Relaxed structures from a DFT study of SiCl4 adsorbed on Co/Si-terminated CoSi(100) precovered with 3.4 CH2CHCH2 per nm²

They can include metastable forms and reference structures, such as a clean host or a free molecule. Learned potentials proposed many of the starting structures, and made any amorphous part.

A slab (C12Cl4Co48H20Si49), relaxed in rev-vdW-DF2 with the first 48 atoms held:
133
Lattice="12.4992 0 0 -3.1248 9.3744 0 0 0 27.5" pbc="T T F"
Co 0 2.219 6
Co 6.25 2.219 6
Co 3.125 5.344 6
Co 9.374 5.344 6
Co 0 8.469 6
Co 6.25 8.469 6
Si 0.983 0 6.055
Si 7.232 0 6.055
Si 4.107 3.125 6.055
Si 10.357 3.125 6.055
Si 0.983 6.25 6.055
Si 7.232 6.25 6.055
Si 4.687 0.58 6.874
Si 10.937 0.58 6.874
Co 2.468 1.562 6.929
Co 8.718 1.562 6.929
Si 1.562 3.704 6.874
Si 7.812 3.704 6.874
Co -0.657 4.687 6.929
Co 5.593 4.687 6.929
Si -1.562 6.829 6.874
Si 4.687 6.829 6.874
Co 2.468 7.812 6.929
Co 8.718 7.812 6.929
Co 4.687 2.468 8.21
Co 10.937 2.468 8.21
Co 1.562 5.593 8.21
Co 7.812 5.593 8.21
Co -1.562 8.718 8.21
Co 4.687 8.718 8.21
Si 0.58 1.562 8.264
Si 6.829 1.562 8.264
Si 3.704 4.687 8.264
Si 9.954 4.687 8.264
Si 0.58 7.812 8.264
Si 6.829 7.812 8.264
Co 5.344 0 9.138
Co 11.594 0 9.138
Si 3.125 0.983 9.084
Si 9.374 0.983 9.084
Co 2.219 3.125 9.138
Co 8.469 3.125 9.138
Si 0 4.107 9.084
Si 6.25 4.107 9.084
Co -0.906 6.25 9.138
Co 5.344 6.25 9.138
Si 3.125 7.232 9.084
Si 9.374 7.232 9.084
Co 0.016 2.229 10.425
Co 6.266 2.23 10.424
Co 3.145 5.344 10.412
Co 9.395 5.344 10.412
Co 0.018 8.485 10.418
Co 6.269 8.486 10.417
Si 0.985 0.004 10.495
Si 7.235 0.004 10.494
Si 4.106 3.119 10.505
Si 10.355 3.118 10.507
Si 0.985 6.255 10.467
Si 7.236 6.255 10.467
Si 4.694 0.576 11.284
Si 10.945 0.576 11.286
Si 1.595 3.685 11.31
Si 7.845 3.685 11.311
Co -0.657 4.685 11.329
Co 5.593 4.687 11.328
Si -1.55 6.791 11.337
Si 4.7 6.791 11.335
Co 2.474 7.771 11.307
Co 8.724 7.771 11.308
Co 2.477 1.54 11.396
Co 8.727 1.54 11.398
Co 1.61 5.606 12.549
Co 7.86 5.605 12.55
Co 4.715 2.477 12.617
Co 10.964 2.475 12.623
Co -1.545 8.661 12.557
Co 4.704 8.66 12.554
Si 3.715 4.686 12.836
Si 9.964 4.683 12.841
Si 0.582 7.773 12.833
Si 6.832 7.772 12.834
Si 0.618 1.541 12.86
Si 6.866 1.543 12.853
Co 2.243 9.329 13.306
Co 8.491 9.329 13.31
Si 0.109 4.019 13.412
Si 6.356 4.022 13.412
Co 2.217 3.091 13.546
Si 3.242 0.82 13.599
Si 9.487 0.815 13.6
Co 8.461 3.091 13.555
Co -0.825 6.073 13.569
Co 5.423 6.076 13.57
Si 3.16 7.203 13.572
Si 9.409 7.202 13.572
C 2.843 1.006 15.482
C 9.048 0.987 15.475
C 2.887 2.502 15.464
C 9.11 2.482 15.476
C -1.749 6.096 15.505
C 4.497 6.1 15.506
C -0.434 6.582 15.536
C 5.813 6.583 15.54
C 3.289 6.993 15.487
C 9.541 6.987 15.486
H 3.881 2.944 15.587
H 10.106 2.915 15.608
C 1.766 3.34 15.573
C 7.993 3.325 15.586
H 1.837 0.619 15.705
H 8.032 0.613 15.675
H -0.261 7.653 15.664
H 5.989 7.653 15.672
H 10.578 5.048 15.764
H 4.321 5.052 15.762
H 0.809 2.906 15.883
H 7.032 2.891 15.884
H 1.913 4.384 15.856
H 8.142 4.366 15.878
H 0.365 5.934 15.896
H 6.61 5.932 15.899
H 2.402 6.535 15.943
H 8.655 6.53 15.943
H 3.48 7.965 15.968
H 9.731 7.96 15.965
H 3.589 0.547 16.15
H 9.769 0.506 16.154
Cl 12.033 1 17.742
Cl -1.183 8.277 18.672
Si 1.007 0.655 19.116
Cl 2.348 2.183 19.074
Cl 0.168 0.532 20.966

A slab (C12Cl4Co48H20Si49), relaxed in rev-vdW-DF2 with the first 48 atoms held:
133
Lattice="12.4992 0 0 -3.1248 9.3744 0 0 0 27.5" pbc="T T F"
Co 0 2.219 6
Co 6.25 2.219 6
Co 3.125 5.344 6
Co 9.374 5.344 6
Co 0 8.469 6
Co 6.25 8.469 6
Si 0.983 0 6.055
Si 7.232 0 6.055
Si 4.107 3.125 6.055
Si 10.357 3.125 6.055
Si 0.983 6.25 6.055
Si 7.232 6.25 6.055
Si 4.687 0.58 6.874
Si 10.937 0.58 6.874
Co 2.468 1.562 6.929
Co 8.718 1.562 6.929
Si 1.562 3.704 6.874
Si 7.812 3.704 6.874
Co -0.657 4.687 6.929
Co 5.593 4.687 6.929
Si -1.562 6.829 6.874
Si 4.687 6.829 6.874
Co 2.468 7.812 6.929
Co 8.718 7.812 6.929
Co 4.687 2.468 8.21
Co 10.937 2.468 8.21
Co 1.562 5.593 8.21
Co 7.812 5.593 8.21
Co -1.562 8.718 8.21
Co 4.687 8.718 8.21
Si 0.58 1.562 8.264
Si 6.829 1.562 8.264
Si 3.704 4.687 8.264
Si 9.954 4.687 8.264
Si 0.58 7.812 8.264
Si 6.829 7.812 8.264
Co 5.344 0 9.138
Co 11.594 0 9.138
Si 3.125 0.983 9.084
Si 9.374 0.983 9.084
Co 2.219 3.125 9.138
Co 8.469 3.125 9.138
Si 0 4.107 9.084
Si 6.25 4.107 9.084
Co -0.906 6.25 9.138
Co 5.344 6.25 9.138
Si 3.125 7.232 9.084
Si 9.374 7.232 9.084
Co 0.028 2.231 10.42
Co 6.259 2.243 10.421
Co 3.154 5.349 10.413
Co 9.384 5.341 10.413
Co 0.01 8.483 10.418
Co 6.269 8.474 10.414
Si 7.231 -0.001 10.477
Si 4.107 3.131 10.516
Si 10.36 3.133 10.481
Si 7.228 6.23 10.504
Si 0.987 6.253 10.469
Si -2.14 9.372 10.499
Si 4.689 0.573 11.279
Si 10.957 0.57 11.27
Co 8.723 1.555 11.312
Si 1.609 3.689 11.312
Si 7.824 3.67 11.346
Co -0.655 4.685 11.322
Si -1.562 6.786 11.344
Si 4.705 6.805 11.334
Co 2.478 7.768 11.307
Co 8.719 7.757 11.321
Co 2.474 1.538 11.408
Co 5.593 4.678 11.383
Co 1.621 5.61 12.55
Co 4.71 2.461 12.608
Co 11.006 2.491 12.575
Co 7.842 5.531 12.606
Co -1.561 8.659 12.566
Co 4.711 8.719 12.552
Si 6.846 1.579 12.821
Si 9.959 4.662 12.848
Si 0.57 7.781 12.826
Si 6.854 7.768 12.829
Si 0.626 1.524 12.856
Si 3.733 4.682 12.89
Co 2.253 9.323 13.288
Co 8.448 9.344 13.335
Si 9.482 0.88 13.402
Si 0.116 4.024 13.394
Co 2.212 3.084 13.536
Co 5.398 6.182 13.523
Si 3.265 0.822 13.611
Co 8.543 2.962 13.566
Co -0.818 6.06 13.56
Si 3.18 7.208 13.552
Si 9.396 7.194 13.596
Si 6.282 4.043 13.687
C 2.726 0.904 15.466
C 1.946 2.183 15.45
C 8.738 2.262 15.542
C 2.575 3.432 15.544
C 6.492 3.517 15.543
C 7.992 3.457 15.497
C -1.718 6.032 15.487
C 4.543 6.303 15.499
C -0.386 6.466 15.54
C 5.827 6.858 15.451
C 9.604 6.961 15.506
C 3.279 7.114 15.476
H 5.945 7.943 15.52
H 0.871 2.114 15.645
H 6.047 2.52 15.687
H 3.649 3.444 15.749
H 8.507 4.391 15.733
H 10.573 4.979 15.696
H -0.162 7.521 15.716
H 2.111 0.041 15.753
H 8.22 1.329 15.795
H 4.436 5.267 15.819
H 6.675 6.278 15.816
H 9.784 2.306 15.851
H 2.02 4.305 15.89
H 0.391 5.772 15.866
H 2.429 6.602 15.943
H 3.401 8.113 15.922
H 8.725 6.542 16.015
H 9.851 7.928 15.967
H 3.611 0.956 16.124
H 6.115 4.208 16.313
Cl 11.316 0.362 17.247
Cl -0.686 3.593 17.861
Si -0.474 1.707 18.608
Cl 1.491 1.33 18.971
Cl 10.96 1.546 20.334

A slab (C12Cl4Co48H20Si49), relaxed in rev-vdW-DF2 with the first 48 atoms held:
133
Lattice="12.4992 0 0 -3.1248 9.3744 0 0 0 27.5" pbc="T T F"
Co 0 2.219 6
Co 6.25 2.219 6
Co 3.125 5.344 6
Co 9.374 5.344 6
Co 0 8.469 6
Co 6.25 8.469 6
Si 0.983 0 6.055
Si 7.232 0 6.055
Si 4.107 3.125 6.055
Si 10.357 3.125 6.055
Si 0.983 6.25 6.055
Si 7.232 6.25 6.055
Si 4.687 0.58 6.874
Si 10.937 0.58 6.874
Co 2.468 1.562 6.929
Co 8.718 1.562 6.929
Si 1.562 3.704 6.874
Si 7.812 3.704 6.874
Co -0.657 4.687 6.929
Co 5.593 4.687 6.929
Si -1.562 6.829 6.874
Si 4.687 6.829 6.874
Co 2.468 7.812 6.929
Co 8.718 7.812 6.929
Co 4.687 2.468 8.21
Co 10.937 2.468 8.21
Co 1.562 5.593 8.21
Co 7.812 5.593 8.21
Co -1.562 8.718 8.21
Co 4.687 8.718 8.21
Si 0.58 1.562 8.264
Si 6.829 1.562 8.264
Si 3.704 4.687 8.264
Si 9.954 4.687 8.264
Si 0.58 7.812 8.264
Si 6.829 7.812 8.264
Co 5.344 0 9.138
Co 11.594 0 9.138
Si 3.125 0.983 9.084
Si 9.374 0.983 9.084
Co 2.219 3.125 9.138
Co 8.469 3.125 9.138
Si 0 4.107 9.084
Si 6.25 4.107 9.084
Co -0.906 6.25 9.138
Co 5.344 6.25 9.138
Si 3.125 7.232 9.084
Si 9.374 7.232 9.084
Co 0.018 2.248 10.428
Co 6.274 2.23 10.416
Co 3.131 5.342 10.408
Co 9.404 5.334 10.416
Co 0.019 8.482 10.411
Co 6.27 8.495 10.416
Si 0.989 0.02 10.476
Si 7.236 0.002 10.491
Si 4.102 3.121 10.495
Si 10.361 3.121 10.53
Si 0.977 6.228 10.501
Si 7.235 6.251 10.462
Si 4.704 0.556 11.277
Si 10.954 0.565 11.305
Si 1.592 3.682 11.341
Si 7.845 3.689 11.31
Co 5.58 4.687 11.312
Si -1.537 6.811 11.303
Si 4.691 6.79 11.332
Co 2.479 7.748 11.309
Co 8.721 7.788 11.265
Co 2.478 1.54 11.382
Co 8.724 1.54 11.411
Co -0.649 4.66 11.43
Co 7.861 5.614 12.548
Co -1.519 8.728 12.537
Co 4.714 8.664 12.545
Co 4.731 2.449 12.582
Co 10.965 2.414 12.627
Co 1.592 5.58 12.6
Si 6.864 1.534 12.832
Si 0.599 7.781 12.827
Si 6.839 7.791 12.83
Si 0.614 1.558 12.884
Si 9.975 4.633 12.874
Si 3.719 4.696 12.869
Co 2.275 9.294 13.293
Si 6.308 4.033 13.382
Si 9.452 7.183 13.364
Co 8.52 9.271 13.376
Co 2.307 3.036 13.5
Co 8.401 3.103 13.542
Co 5.443 6.104 13.544
Co -0.944 6.225 13.512
Si 3.289 0.822 13.581
Si 9.504 0.825 13.626
Si 0.147 4.005 13.644
Si 3.196 7.173 13.609
C 8.004 2.151 15.4
C -1.189 5.417 15.445
C 5.986 6.721 15.449
C 2.902 0.891 15.469
C 8.936 0.987 15.475
H 6.934 1.935 15.499
C 2.153 2.184 15.473
C 2.829 3.409 15.473
C -0.443 4.118 15.482
C 4.681 6.214 15.526
C -0.539 6.658 15.497
C 3.429 7.048 15.535
H 6.168 7.792 15.519
H 3.915 3.378 15.596
C 8.451 3.47 15.577
H 1.096 2.145 15.743
H -1.078 3.257 15.737
H 10.245 5.405 15.684
H 0.538 6.707 15.671
H 2.301 0.044 15.81
H 2.341 4.319 15.822
H 6.824 6.101 15.773
H -1.102 7.534 15.815
H 8.45 0.086 15.867
H 9.475 3.618 15.92
H 7.75 4.252 15.874
H 4.565 5.183 15.855
H 3.84 0.936 16.046
H 3.575 8.046 15.976
H 9.82 1.216 16.09
H 2.599 6.549 16.055
H 0.396 4.155 16.194
Cl 8.952 9.03 16.384
Cl 8.829 6.241 18.205
Si 8.581 8.264 18.25
Cl 6.67 8.703 18.799
Cl -2.607 9.085 19.573

A slab (C12Cl4Co48H20Si49), relaxed in rev-vdW-DF2 with the first 48 atoms held:
133
Lattice="12.4992 0 0 -3.1248 9.3744 0 0 0 27.5" pbc="T T F"
Co 0 2.219 6
Co 6.25 2.219 6
Co 3.125 5.344 6
Co 9.374 5.344 6
Co 0 8.469 6
Co 6.25 8.469 6
Si 0.983 0 6.055
Si 7.232 0 6.055
Si 4.107 3.125 6.055
Si 10.357 3.125 6.055
Si 0.983 6.25 6.055
Si 7.232 6.25 6.055
Si 4.687 0.58 6.874
Si 10.937 0.58 6.874
Co 2.468 1.562 6.929
Co 8.718 1.562 6.929
Si 1.562 3.704 6.874
Si 7.812 3.704 6.874
Co -0.657 4.687 6.929
Co 5.593 4.687 6.929
Si -1.562 6.829 6.874
Si 4.687 6.829 6.874
Co 2.468 7.812 6.929
Co 8.718 7.812 6.929
Co 4.687 2.468 8.21
Co 10.937 2.468 8.21
Co 1.562 5.593 8.21
Co 7.812 5.593 8.21
Co -1.562 8.718 8.21
Co 4.687 8.718 8.21
Si 0.58 1.562 8.264
Si 6.829 1.562 8.264
Si 3.704 4.687 8.264
Si 9.954 4.687 8.264
Si 0.58 7.812 8.264
Si 6.829 7.812 8.264
Co 5.344 0 9.138
Co 11.594 0 9.138
Si 3.125 0.983 9.084
Si 9.374 0.983 9.084
Co 2.219 3.125 9.138
Co 8.469 3.125 9.138
Si 0 4.107 9.084
Si 6.25 4.107 9.084
Co -0.906 6.25 9.138
Co 5.344 6.25 9.138
Si 3.125 7.232 9.084
Si 9.374 7.232 9.084
Co 0.021 2.243 10.418
Co 6.27 2.242 10.419
Co 3.143 5.347 10.417
Co 9.392 5.347 10.417
Co 0.012 8.469 10.416
Co 6.262 8.467 10.416
Si 4.111 3.146 10.489
Si 10.361 3.146 10.489
Si 0.981 6.231 10.501
Si 7.23 6.23 10.501
Si -2.143 9.368 10.482
Si 4.107 9.366 10.482
Si 4.699 0.575 11.265
Si 10.95 0.575 11.264
Co 2.475 1.556 11.313
Co 8.726 1.553 11.312
Si 1.582 3.671 11.348
Si 7.834 3.669 11.348
Si -1.556 6.804 11.338
Si 4.695 6.802 11.34
Co 2.472 7.762 11.323
Co 8.721 7.761 11.322
Co -0.656 4.679 11.373
Co 5.595 4.677 11.373
Co 4.755 2.491 12.568
Co 11.005 2.491 12.568
Co 1.591 5.534 12.6
Co 7.842 5.531 12.6
Co -1.559 8.716 12.569
Co 4.691 8.713 12.571
Si 0.612 1.561 12.824
Si 6.86 1.558 12.819
Si 0.587 7.767 12.818
Si 6.836 7.764 12.819
Si 3.718 4.67 12.868
Si 9.968 4.666 12.872
Co 2.194 9.347 13.319
Co 8.446 9.346 13.315
Si 3.233 0.88 13.406
Si 9.486 0.875 13.403
Co -0.861 6.168 13.517
Co 5.395 6.16 13.52
Co 2.304 2.965 13.572
Co 8.556 2.956 13.574
Si 3.147 7.199 13.567
Si 9.396 7.197 13.563
Si 0.046 4.044 13.671
Si 6.302 4.038 13.672
C 8.744 2.231 15.544
C 7.995 3.426 15.499
C 0.236 3.496 15.523
C 1.738 3.462 15.497
C 6.492 3.473 15.52
C -1.732 6.243 15.493
C 4.523 6.209 15.489
C 5.816 6.746 15.471
C -0.439 6.782 15.457
C 3.289 7.062 15.486
C 9.525 7.085 15.484
H -0.311 7.865 15.546
C 2.503 2.28 15.551
H -0.19 2.487 15.64
H 6.058 2.466 15.621
H 5.944 7.827 15.578
H 2.237 4.407 15.732
H 1.998 1.341 15.806
H 8.22 1.297 15.78
H 8.503 4.361 15.755
H 4.388 5.16 15.766
H 10.639 5.196 15.78
H 6.657 6.147 15.82
H 0.404 6.188 15.808
H 3.547 2.34 15.867
H 9.785 2.27 15.876
H 3.465 8.051 15.932
H 9.684 8.081 15.924
H 2.429 6.591 15.976
H 8.669 6.602 15.971
H 6.087 4.131 16.304
H -0.17 4.163 16.298
Cl 4.841 0.302 17.55
Cl -1.384 8.903 18.468
Cl 1.069 6.682 18.858
Si 0.589 8.66 18.911
Cl 4.084 0.02 20.772

A slab (C12Cl4Co48H20Si49), relaxed in rev-vdW-DF2 with the first 48 atoms held:
133
Lattice="12.4992 0 0 -3.1248 9.3744 0 0 0 27.5" pbc="T T F"
Co 0 2.219 6
Co 6.25 2.219 6
Co 3.125 5.344 6
Co 9.374 5.344 6
Co 0 8.469 6
Co 6.25 8.469 6
Si 0.983 0 6.055
Si 7.232 0 6.055
Si 4.107 3.125 6.055
Si 10.357 3.125 6.055
Si 0.983 6.25 6.055
Si 7.232 6.25 6.055
Si 4.687 0.58 6.874
Si 10.937 0.58 6.874
Co 2.468 1.562 6.929
Co 8.718 1.562 6.929
Si 1.562 3.704 6.874
Si 7.812 3.704 6.874
Co -0.657 4.687 6.929
Co 5.593 4.687 6.929
Si -1.562 6.829 6.874
Si 4.687 6.829 6.874
Co 2.468 7.812 6.929
Co 8.718 7.812 6.929
Co 4.687 2.468 8.21
Co 10.937 2.468 8.21
Co 1.562 5.593 8.21
Co 7.812 5.593 8.21
Co -1.562 8.718 8.21
Co 4.687 8.718 8.21
Si 0.58 1.562 8.264
Si 6.829 1.562 8.264
Si 3.704 4.687 8.264
Si 9.954 4.687 8.264
Si 0.58 7.812 8.264
Si 6.829 7.812 8.264
Co 5.344 0 9.138
Co 11.594 0 9.138
Si 3.125 0.983 9.084
Si 9.374 0.983 9.084
Co 2.219 3.125 9.138
Co 8.469 3.125 9.138
Si 0 4.107 9.084
Si 6.25 4.107 9.084
Co -0.906 6.25 9.138
Co 5.344 6.25 9.138
Si 3.125 7.232 9.084
Si 9.374 7.232 9.084
Co 0.017 2.247 10.427
Co 6.274 2.23 10.421
Co 3.131 5.339 10.411
Co 9.401 5.333 10.415
Co 0.021 8.486 10.412
Co 6.267 8.493 10.415
Si 0.989 0.021 10.475
Si 7.236 0.004 10.498
Si 4.105 3.119 10.498
Si 10.357 3.121 10.527
Si 0.976 6.23 10.496
Si 7.234 6.247 10.462
Si 4.708 0.562 11.282
Si 10.95 0.563 11.3
Si 1.588 3.679 11.337
Si 7.844 3.691 11.315
Co 5.584 4.688 11.313
Si -1.535 6.811 11.3
Si 4.688 6.794 11.32
Co 2.479 7.75 11.309
Co 8.722 7.781 11.262
Co 2.482 1.541 11.385
Co 8.723 1.542 11.418
Co -0.655 4.661 11.424
Co -1.521 8.729 12.534
Co 10.965 2.418 12.62
Co 4.732 2.458 12.596
Co 1.58 5.574 12.589
Co 7.862 5.621 12.556
Co 4.72 8.656 12.558
Si 0.595 7.787 12.819
Si 6.845 7.786 12.813
Si 6.871 1.53 12.856
Si 0.609 1.561 12.874
Si 9.975 4.635 12.878
Si 3.709 4.695 12.851
Co 2.274 9.293 13.301
Si 6.308 4.052 13.389
Si 9.461 7.18 13.362
Co 8.526 9.271 13.359
Co 2.299 3.036 13.499
Co -0.934 6.225 13.509
Si 3.289 0.826 13.587
Si 9.516 0.827 13.624
Co 8.397 3.114 13.556
Si 0.137 4.005 13.642
Co 5.399 6.122 13.56
Si 3.171 7.163 13.604
C 8.103 2.149 15.436
C 4.887 6.925 15.44
C 2.838 0.879 15.464
C 9.095 1.036 15.503
H 7.048 1.875 15.546
C 2.117 2.186 15.468
C 2.802 3.406 15.478
C -0.448 4.126 15.483
C -1.159 5.445 15.456
C -0.463 6.661 15.484
C 3.394 7.071 15.527
H 5.447 7.857 15.477
H 3.886 3.381 15.609
C 8.484 3.489 15.589
C 5.627 5.747 15.61
H 0.62 6.668 15.633
H 1.056 2.16 15.727
H 11.395 3.28 15.73
H 10.281 5.47 15.726
H 2.192 0.046 15.758
H 2.31 4.313 15.825
H 6.688 5.854 15.847
H -0.985 7.558 15.811
H 9.506 3.691 15.905
H 7.755 4.236 15.897
H 8.71 0.149 16.019
H 10.025 1.353 16.003
H 5.15 4.845 15.999
H 2.903 6.193 15.968
H 3.75 0.882 16.085
H 3.083 7.978 16.069
H 0.387 4.136 16.2
Cl 8.698 8.346 16.434
Si 8.343 7.815 18.381
Cl 8.678 5.814 18.583
Cl 6.406 8.233 18.85
Cl -2.905 8.852 19.608

A slab (C12Co48H20Si48), relaxed in rev-vdW-DF2 with the first 48 atoms held:
128
Lattice="12.4992 0 0 -3.1248 9.3744 0 0 0 27.5" pbc="T T F"
Co 0 2.219 6
Co 6.25 2.219 6
Co 3.125 5.344 6
Co 9.374 5.344 6
Co 0 8.469 6
Co 6.25 8.469 6
Si 0.983 0 6.055
Si 7.232 0 6.055
Si 4.107 3.125 6.055
Si 10.357 3.125 6.055
Si 0.983 6.25 6.055
Si 7.232 6.25 6.055
Si 4.687 0.58 6.874
Si 10.937 0.58 6.874
Co 2.468 1.562 6.929
Co 8.718 1.562 6.929
Si 1.562 3.704 6.874
Si 7.812 3.704 6.874
Co -0.657 4.687 6.929
Co 5.593 4.687 6.929
Si -1.562 6.829 6.874
Si 4.687 6.829 6.874
Co 2.468 7.812 6.929
Co 8.718 7.812 6.929
Co 4.687 2.468 8.21
Co 10.937 2.468 8.21
Co 1.562 5.593 8.21
Co 7.812 5.593 8.21
Co -1.562 8.718 8.21
Co 4.687 8.718 8.21
Si 0.58 1.562 8.264
Si 6.829 1.562 8.264
Si 3.704 4.687 8.264
Si 9.954 4.687 8.264
Si 0.58 7.812 8.264
Si 6.829 7.812 8.264
Co 5.344 0 9.138
Co 11.594 0 9.138
Si 3.125 0.983 9.084
Si 9.374 0.983 9.084
Co 2.219 3.125 9.138
Co 8.469 3.125 9.138
Si 0 4.107 9.084
Si 6.25 4.107 9.084
Co -0.906 6.25 9.138
Co 5.344 6.25 9.138
Si 3.125 7.232 9.084
Si 9.374 7.232 9.084
Co 0.028 2.232 10.42
Co 6.259 2.243 10.422
Co 3.154 5.349 10.413
Co 9.385 5.341 10.414
Co 0.01 8.484 10.418
Co 6.269 8.473 10.414
Si 4.107 3.131 10.516
Si 10.36 3.134 10.482
Si 7.229 6.229 10.504
Si 0.987 6.254 10.469
Si -2.14 9.373 10.5
Si 4.106 9.373 10.476
Si 4.689 0.574 11.28
Si 10.958 0.571 11.268
Co 8.725 1.554 11.312
Si 1.607 3.691 11.313
Si 7.825 3.668 11.348
Co -0.656 4.687 11.324
Si -1.562 6.787 11.344
Si 4.705 6.804 11.334
Co 2.478 7.769 11.307
Co 8.72 7.756 11.321
Co 2.474 1.54 11.409
Co 5.594 4.677 11.383
Co 4.711 2.462 12.609
Co 11.007 2.491 12.575
Co 7.843 5.529 12.606
Co 1.619 5.614 12.552
Co -1.561 8.66 12.566
Co 4.711 8.718 12.552
Si 6.846 1.578 12.82
Si 0.569 7.783 12.828
Si 6.854 7.766 12.826
Si 0.627 1.526 12.86
Si 3.734 4.684 12.888
Si 9.96 4.661 12.854
Co 2.251 9.324 13.29
Co 8.451 9.342 13.328
Si 9.486 0.875 13.401
Si 0.114 4.03 13.397
Co 2.211 3.088 13.535
Co 5.4 6.179 13.522
Si 3.264 0.827 13.616
Co 8.548 2.955 13.569
Co -0.824 6.067 13.566
Si 3.181 7.21 13.552
Si 9.399 7.193 13.595
Si 6.288 4.042 13.69
C 2.72 0.919 15.472
C 1.947 2.204 15.461
C 8.738 2.229 15.541
C 2.591 3.447 15.539
C 8.005 3.434 15.501
C 6.505 3.509 15.545
C -1.726 6.062 15.508
C 4.547 6.299 15.498
C -0.398 6.507 15.545
C 5.833 6.85 15.45
C 9.579 6.972 15.511
C 3.285 7.114 15.476
H 5.959 7.933 15.522
H 0.875 2.146 15.676
H 6.051 2.515 15.685
H 3.666 3.451 15.731
H 8.53 4.362 15.744
H 10.582 5.009 15.735
H -0.178 7.564 15.701
H 2.098 0.062 15.756
H 8.202 1.303 15.78
H 4.438 5.263 15.816
H 6.677 6.263 15.813
H 9.782 2.253 15.864
H 2.047 4.33 15.879
H 0.382 5.821 15.88
H 2.435 6.606 15.946
H 3.411 8.113 15.922
H 8.7 6.526 15.993
H 9.787 7.943 15.988
H 3.603 0.962 16.131
H 6.133 4.199 16.318
